First-principles data

- gas-phase insertion Ni(tmeda)Cl2 + SiF2 → Ni(SiClF2)(tmeda)Cl, tmeda: tetramethylethylenediamine: ωB97M-V//ωB97X-D3(BJ) (remark: this method missed its lab check on transition metals' reaction enthalpies) reaction enthalpy at 298 K -121.3 kJ/mol, Gibbs energy of reaction at 100 °C and 1 bar -46.2 kJ/mol, Gibbs energy of reaction at 200 °C and 1 bar -25.8 kJ/mol, Gibbs energy of reaction at 300 °C and 1 bar -5.5 kJ/mol, Gibbs energy of reaction at 400 °C and 1 bar 14.7 kJ/mol
- SiH<sub>3</sub>SiH<sub>2</sub>SiH<sub>2</sub>_ad on the Si termination of tetragonal MoSi<sub>2</sub>(112) already bearing Cl adatoms at an areal density of 8.1 nm⁻², A = 1.24 nm²: rev-vdW-DF2 (remark: this method missed its lab check on clean surfaces; the surface itself rearranges; the layer rearranges into a higher form than its reference, and a lower one may exist; the layer has a lower arrangement that the search missed; may include a further rebuilding of the surface) formation energy (against SiH4(g) and H2(g)) 0.24 eV, change in adsorption energy from the clean surface (positive if weaker) 1.26 eV
- amorphous In-Ga-Zn oxide (In:Ga:Zn = 2:1:2), O atom (bonded to 1 In, 2 Ga and 1 Zn; 3.78 Å from the defect) at an O vacancy (charge +2; the missing O was bonded to 2 In, 1 Ga and 1 Zn; nearest metals Ga at 2.1 Å, Zn at 2.4 Å, In at 2.4 Å, In at 2.7 Å and Ga at 3.0 Å): LAK on r2SCAN geometries (remark: such values missed their lab check; a learned potential made the glass; includes a lasting rearrangement of the glass) quadrupole coupling C_Q of ¹⁷O -3.09 MHz
- NiSi2 in Fm-3m, Cd on Si's site: optB86b-vdW on r2SCAN geometries (remark: not checked against measurements) solution energy (against bulk Cd and bulk Si) 0.66 eV
- reaction Si(OSiH<sub>3</sub>)(OH)<sub>2</sub>-OH + HF + HCl (aq, Si-O cleavage, SiO<sub>2</sub> cluster model), 3 more waters included explicitly, 1 mol dm⁻³ etchant with its components already associated, proceeds associatively: DLPNO-CCSD(T)/CBS//B3LYP-D4 plus ωB97M-V/SMD solvation (remark: this method missed its lab check) Gibbs energy of the reactant complex relative to the separated reactants (25 °C) 15.4 kJ/mol, Gibbs energy of the first transition state relative to the separated reactants (Si-F forms and 3 H transfers, 25 °C) 64.8 kJ/mol, Gibbs energy of the first intermediate relative to the separated reactants (adduct, 25 °C) 15.8 kJ/mol, Gibbs energy of the second intermediate relative to the separated reactants (adduct, 25 °C) 13.9 kJ/mol, Gibbs energy of the second transition state relative to the separated reactants (Si-O breaks, 25 °C) 19.3 kJ/mol, Gibbs energy of the product complex relative to the separated reactants (25 °C) -16.2 kJ/mol
- non-crystalline SiO<sub>2</sub> carrying 4.1 OH per nm² of surface, C atom (in C6H14NSi; bonded to 2 H and 2 C; one of 2 alike) of the adsorbed product of the step O-H* + SiMe3(NC4H8) → O-SiMe2(NC4H8)* + CH4, adsorption density 0.69 nm⁻²: r2SCAN ΔSCF on r2SCAN+rVV10 geometries (remark: not checked against measurements; one small patch, and a learned potential made the glass; the surface is metastable, as it has a lower form; the product may have lower forms) core-level C 1s binding-energy shift (relative to C bonded to 2 H and 2 C in gaseous SiMe3(NC4H8)) -0.09 eV
- a-Al<sub>2</sub>SiO<sub>5</sub>, reaction Al-O + HBr → Al-Br + H-O of one molecule with one Al-O bond, one site selected for a low-lying transition state and product, d(Al–O) = 1.92 Å, ∠Al–O–Al = 124° and 127° involving this bond, attacked Al with 5 O neighbors, leaving O with 3 Al: r2SCAN+rVV10 (remark: this method missed its lab check on reaction energies; a learned potential made the glass; other bonds change too; the search is unsure in glasses with a metal) free energy of reaction (each gas at 1 bar, 25 °C) -0.26 eV, free energy of reaction (each gas at 1 bar, 400 °C) 0.34 eV, free energy of reaction (each gas at 1 bar, 900 °C) 1.12 eV
- beta-Ga2O3 in C2/m, Mg on Ga's site next to Sn on Ga's site, charge 0, on the Ga site with 6 O at 1.94 to 2.07 Å, atom: Mg with 6 O at 1.99 to 2.17 Å, part of the defect: PBEsol ΔSCF on r2SCAN geometries (remark: such values missed their lab check, which had only other elements; the frozen core may make Mg's shifts 10 to 20% too large) core-level Mg 2p binding-energy shift (relative to Mg on Ga's site at charge -1) 0.43 eV
- interstitial chlorine in amorphous gallium zinc oxide (Ga:Zn = 1:2), site-averaged: HSE06 (relaxed in HSE06) (remark: a learned potential made the glass; not checked against measurements; a lower hop is often missed; one hop doesn't show how mobile it is) lowest single-hop barrier (charge -1, Cl moves to another place) 0.87 eV
- aluminium antimonide in F-43m, Pd incorporated on the Al sublattice: HSE06 distance from the Pd atom to its nearest neighbour, Sb (charge +1) 2.59 Å, displacement of the Pd atom from the lattice site (charge +1) 0.22 Å, distance from the Pd atom to its nearest neighbour, Sb (charge 0) 2.60 Å, displacement of the Pd atom from the lattice site (charge 0) 0.11 Å, distance from the Pd atom to its nearest neighbour, Sb (charge -1) 2.58 Å, displacement of the Pd atom from the lattice site (charge -1) 0.02 Å
- RuAl in Pm-3m, I migration by the interstitial mechanism, at rest I takes a site of Al and pushes that atom out: RPBE + harmonic transition-state theory on rescaled r2SCAN geometries and vibrations (remark: not checked against measurements; the lowest interstitial has a host atom off its site, which may take a high barrier to reach; the small cell strains the interstitial, raising its energy; the small cell strains the saddle, raising its energy; most of the impurity would be trapped at vacancies, so a measured diffusivity would be lower; reaching this path from the most stable site may cost more) log10 of the diffusivity in m²/s (100 °C) -26.3, log10 of the diffusivity in m²/s (400 °C) -17.6, log10 of the diffusivity in m²/s (800 °C) -13.7, activation energy of diffusion (Arrhenius slope at 400 °C) 1.42 eV, log10 of the diffusion prefactor D0 in m²/s (400 °C) -7.0
- amorphous In-Ga-Zn-O (In:Ga:Zn = 1:1:4), In atom (bonded to 5 O at 2.09 to 2.21 Å), quenched structure 5, no defects: r²SCAN (remark: such values missed their lab check, which had only other elements; a learned potential made the glass) quadrupole coupling C_Q of ¹¹⁵In 254 MHz, field-gradient asymmetry η 0.45
- TiN(111) with a full monolayer of NH in the next-layer N positions, reaction N-Ti(C5H5)(NMe2)2* + NH3 → N-Ti(C5H5)(NH2)(NMe2)* + HNMe2 (co-reactant's ligand exchange; following N-H* + TiCp(NMe2)3 → N-Ti(C5H5)(NMe2)2* + HNMe2; the grafted Ti is bonded to one N of the surface), surface supercell of 0.93 nm²: r2SCAN+rVV10 length of the new Ti-N bond in the product 1.90 Å
- BAs:Be (F-43m, N_Be = 5.7×10²⁰ cm⁻³, 1.56% of B sites), regularly spaced neutral dopants, constrained to the pristine r2SCAN cell, no SO coupling: TASK on r2SCAN geometries (remark: the same calculation in HSE06 missed its lab check) theoretical change in the band gap on doping (between the host-like band edges) -0.043 eV
- adsorbed CuCl splitting into Cu* and Cl* on the Al-terminated θ-CuAl<sub>2</sub> (001) facet precovered with 6.2 C<sub>2</sub>H<sub>5</sub> per nm², A = 1.46 nm²: RPBE//rev-vdW-DF2 (remark: the surface itself rearranges; the layer rearranges into a lower form than its reference; an adsorbed atom has sunk below the surface; the layer has a lower arrangement that the search missed) reverse activation barrier from the separately adsorbed products 1.19 eV
- gaseous CF3OCF=CF2, name: perfluoro(methyl vinyl ether): G0W0@ωB97X-D3(BJ)//ωB97X-D3(BJ) binding energy of occupied level 7 (counted from the highest, with levels of like energy grouped) 17.7 eV, binding energy of occupied level 8 (counted from the highest, with levels of like energy grouped) 18.3 eV, binding energy of occupied level 9 (counted from the highest, with levels of like energy grouped) 19.2 eV
- gas-phase dissociation YH(OiPr)2 → Y(OiPr)2 + H: PBE0-D3(BJ)//ωB97X-D3(BJ) (remark: not checked against measurements) bond dissociation energy at 0 K 2.74 eV
- Nb4N3 in I4/mmm, K migration by the vacancy mechanism, on Nb's site, paired with a vacancy of Nb, rich limits set by the pure elements or spontaneous vacancies, ignoring other compounds: optB86b-vdW on r2SCAN geometries (remark: the same calculation in r2SCAN missed its lab check; diffusion in real samples may be far faster) activation energy of diffusion with equilibrium vacancies (Nb-rich) 5.42 eV, activation energy of diffusion with equilibrium vacancies (N-rich) 3.41 eV
- Mg-doped Al Σ5 (210)[001] symmetric tilt grain boundary (fcc), solute at the most compressed Al site of the GB, 1 atom per 0.89 nm²: r²SCAN (remark: this method missed its lab check) segregation energy from a substitutional site in bulk Al (negative if bound) 0.02 eV
- zinc blende GaN with Zn on 25% of the cation sites and Ge on 25% of the cation sites, stress-free, one quasi-random Ga24Zn12Ge12N48 cell: r2SCAN+rVV10 effective coordination number of Ga 3.9, mean bond length of Ga 1.939 Å, effective coordination number of Ge 3.9, mean bond length of Ge 1.874 Å, effective coordination number of Zn 3.9, mean bond length of Zn 2.007 Å
- HfO2 in Pca21, Ti on Hf's site next to interstitial H, charge -2, spin 1/2, about C1 symmetry, nucleus: Ti with 7 O at 2.08 to 2.47 Å, part of the defect and with the most spin: PBEsol on HSE06 geometries (remark: the electron may be partly the host's own) net spin on the atom (in its Voronoi cell) 0.869 electrons
- bare rutile TiO2(110), ordered monolayer of the thiol C11H22S (R-SH → RS* + H*, R = undec-10-enyl, H* on a surface anion), 5.23 molecules per nm², 2 per cell: BEEF-vdW on rev-vdW-DF2 geometries (remark: not checked against measurements; sensitive to the slab's thickness; not every molecule is bonded to the surface; protons moved, so the layer isn't quite the equation's product) reaction energy per molecule (from the uncoated surface and the gas, negative if favourable) -0.92 eV
- wurtzite aluminium nitride in P6<sub>3</sub>mc, complex formed by Ti incorporated on the Al sublattice and Si incorporated on the Al sublattice, charge +1, spin 1/2, about C1 symmetry, nucleus: Al with 4 N at 1.88 to 1.89 Å, 3.13 Å from the atom with the most spin: HSE06 quadrupole coupling eQVzz/h of ²⁷Al -1.78 MHz, field-gradient asymmetry η 0.60, net spin on the atom (in its Voronoi cell) 0.004 electrons, net s spin on the atom (in its PAW sphere) 0.001 electrons, net p spin on the atom (in its PAW sphere) 0.001 electrons
- bare Rh(111), band of the Al-Cl stretch of Cl bonded to Al and Rh (one mode per cell) at the reacting site after the step AlCl3 → AlCl2* + Cl*, 1.0 nm² cell: r2SCAN+rVV10 (remark: the product may have lower forms) mean length of the stretching bonds 2.237 Å, Cartesian force constant between the bond's two atoms (along the bond) 6.6 eV/Å², share of the named motion in the band 73 %